DFT results

With vdW-DF, we obtain for a ScAuAgGa(1 1 0) slab (space group F-43m) (9.2-Å-thick slab) a vacuum work function of 3.70 eV.
With vdW-DF, we obtain for an Au2In3(0001) slab (space group P63/mmc) (13.2-Å-thick slab) a vacuum work function of 3.62 eV.
Calculations on a Sc6ZnSe5(0 1 0) slab (space group C2/m) (5.7-Å-thick slab) with DFT (r2SCAN) yield a vacuum work function of 3.06 eV.
Calculations on the (100) surface of YRuSi (space group P4/nmm) (6.2 Å film) with HISS yield a vacuum work function of 3.79 eV.
Calculations on a NbPd(1 0 1) slab (space group P4/mmm) (6.9-Å-thick slab) with DFT (PBEsol) yield a vacuum work function of 4.69 eV.
Calculations on the (110) surface of TaPt2 (space group I4/mmm) (9.5 Å film) with HSE03+SOC yield a vacuum work function of 5.02 eV.
With vdW-DF, we obtain for a Nb2Co2In(1 0 0) slab (space group P4/mbm) (3.5-Å-thick slab) a vacuum work function of 3.69 eV.
Calculations on a sheet of ZnSnO3 (space group R3m) (1 layer) with PBEsol+D3 yield a vacuum work function of 5.61 eV.